First-principles data

Crystal	Case	Theory	Remark	Removal energy (at the easiest site found, with any ligands taken from the surface) [eV]
3.7 Cl/nm² adsorbed on the initially bare 4H-SiC (11-20) surface	removal of one surface atom as SiCl(g), simulation cell with a 1.07 nm² cross-section parallel to the surface	r2SCAN+rVV10	not checked against measurements; an upper bound	5.61
Cu2O(111) slab with 2.4 HBr per nm² adsorbed on its originally bare surface	removal of one surface atom as CuBr(g), simulation cell with a 1.24 nm² cross-section parallel to the surface	rev-vdW-DF2//r2SCAN+rVV10	not checked against measurements; a rebuilt layer, which a real surface needn't reach; an upper bound; its electronic state is in doubt	2.65
Si0.5Ge0.5(100)-(2×1), with one H on each dimer atom, after adsorbing 3.3 HCl per nm²	removal of one surface atom as SiCl3(g), simulation cell with a 1.23 nm² cross-section parallel to the surface	r2SCAN+rVV10	not checked against measurements; a rebuilt layer, which a real surface needn't reach; an upper bound; one random arrangement of the alloy	2.95
AlN(10-10), with one NH2 on each top Al and one H on each top N, after replacing 4.3 NH2 per nm² by Br	removal of one surface atom as AlBr3(g), 0.93 nm² cell	rev-vdW-DF2//r2SCAN+rVV10	not checked against measurements; an upper bound	9.55
HBr-adsorbed a-InGaZnO4 (6.0 HBr/nm², initially bare surface)	removal of one surface atom as H2O(g), simulation cell with a 1.16 nm² cross-section parallel to the surface	RPBE//r2SCAN+rVV10	not checked against measurements; a rebuilt layer, which a real surface needn't reach; an upper bound; one patch of a glass that a learned potential made	0.27
initially bare Si(111), with adatoms and rest atoms (2×2), after adsorbing 11.7 Cl per nm²	removal of one surface atom as SiCl2(g), 1.53 nm² cell	r2SCAN+rVV10	not checked against measurements; a rebuilt layer, which a real surface needn't reach; an upper bound	1.01
O/Ir(111) with 23.6 O atoms nm⁻² adsorbed on the originally clean surface	removal of one surface atom as Ir(g), simulation cell with a 0.76 nm² cross-section parallel to the surface	r2SCAN+rVV10	not checked against measurements; a rebuilt layer, which a real surface needn't reach; an upper bound; r2SCAN+rVV10's magnetism here may be an artefact	8.10
F adsorbed on clean ZrN(100), coverage 14.3 nm⁻²	removal of one surface atom as ZrF(g), simulation cell with a 0.84 nm² cross-section parallel to the surface	rev-vdW-DF2//r2SCAN+rVV10	not checked against measurements; a rebuilt layer, which a real surface needn't reach; an upper bound; the slab may be too thin	8.37
a-Si3N4 with F and NH (rearranged) plus 5.2 adsorbed HF per nm²	removal of one surface atom as NH3(g), simulation cell with a 1.16 nm² cross-section parallel to the surface	HSE06//r2SCAN+rVV10	not checked against measurements; a rebuilt layer, which a real surface needn't reach; an upper bound; one patch of a glass that a learned potential made	0.95
TiO2-terminated tetragonal SrTiO3(001), initially clean, with 2.5 HCl nm⁻² adsorbed	removal of one surface atom as H2O(g), simulation cell with a 1.21 nm² cross-section parallel to the surface	r2SCAN+rVV10	not checked against measurements; an upper bound	1.60
diamond(100)-(2×1), with one H on each dimer atom, after replacing 7.9 H per nm² by Br	removal of one surface atom as CBr4(g), simulation cell with a 1.01 nm² cross-section parallel to the surface	HSE06//r2SCAN+rVV10	not checked against measurements; an upper bound	8.19
initially bare GaN(10-10), after adsorbing 6.1 Cl per nm²	removal of one surface atom as GaCl3(g), 0.99 nm² cell	r2SCAN+rVV10	not checked against measurements; a rebuilt layer, which a real surface needn't reach; an upper bound	3.42
initially bare Au(111), after adsorbing 4.6 F per nm²	removal of one surface atom as Au(g), 0.87 nm² cell	r2SCAN+rVV10	not checked against measurements; an upper bound	4.18
initially bare Ru(0001), after adsorbing 5.3 I per nm²	removal of one surface atom as RuI4(g), 0.76 nm² cell	RPBE//r2SCAN+rVV10	not checked against measurements; an upper bound	8.71
restructured C54 TiSi2(001) with 3.8 O nm⁻² adsorbed on the initially bare surface	removal of one surface atom as SiO(g), simulation cell with a 1.57 nm² cross-section parallel to the surface	r2SCAN+rVV10	not checked against measurements; a rebuilt layer, which a real surface needn't reach; an upper bound	4.17
rearranged form of α-cristobalite SiO2(101) with NH2, after adsorbing 2.5 HCl per nm²	removal of one surface atom as H2O(g), 1.63 nm² cell	r2SCAN+rVV10	not checked against measurements; an upper bound; the surface is metastable, as it has a lower form	2.76
hexagonal La2O3(0001) with 3.3 HF nm⁻² adsorbed on the initially clean surface	removal of one surface atom as LaF3(g), simulation cell with a 1.20 nm² cross-section parallel to the surface	r2SCAN+rVV10	not checked against measurements; a rebuilt layer, which a real surface needn't reach; an upper bound	8.93
Cl/Pd(100) with 13.2 Cl atoms nm⁻² adsorbed on the originally clean surface	removal of one surface atom as PdCl2(g), simulation cell with a 1.21 nm² cross-section parallel to the surface	rev-vdW-DF2//r2SCAN+rVV10	not checked against measurements; a rebuilt layer, which a real surface needn't reach; an upper bound; its electronic state is in doubt; r2SCAN+rVV10's magnetism here may be an artefact	2.87
initially bare Ta(110), after adsorbing 1.1 Cl per nm²	removal of one surface atom as Ta(g), 0.92 nm² cell	RPBE//r2SCAN+rVV10	not checked against measurements; an upper bound; r2SCAN+rVV10's magnetism here may be an artefact	8.55
F/W(100) with 2.5 F atoms nm⁻² adsorbed on the originally clean surface	removal of one surface atom as WF(g), simulation cell with a 0.80 nm² cross-section parallel to the surface	r2SCAN+rVV10	not checked against measurements; an upper bound; r2SCAN+rVV10's magnetism here may be an artefact	8.83
α-Al2O3(1-102) following HF adsorption on the bare surface to θ = 4.1 nm⁻²	removal of one surface atom as AlF3(g), simulation cell with a 1.22 nm² cross-section parallel to the surface	rev-vdW-DF2//r2SCAN+rVV10	not checked against measurements; an upper bound	6.09
fluorinated MgO(111) with 13.1 bridging F per nm² and 8.7 adsorbed HF per nm²	removal of one surface atom as H2O(g), simulation cell with a 0.92 nm² cross-section parallel to the surface	rev-vdW-DF2//r2SCAN+rVV10	not checked against measurements; a rebuilt layer, which a real surface needn't reach; an upper bound	1.13
initially bare GaAs(110), after adsorbing 6.7 HCl per nm²	removal of one surface atom as GaCl3(g), 1.35 nm² cell	RPBE//r2SCAN+rVV10	not checked against measurements; a rebuilt layer, which a real surface needn't reach; an upper bound	0.75
H-passivated Ge(111), one H per top Ge, with 7.2 nm⁻² O added by adsorption	removal of one surface atom as GeO(g), simulation cell with a 1.25 nm² cross-section parallel to the surface	RPBE//r2SCAN+rVV10	not checked against measurements; an upper bound	2.86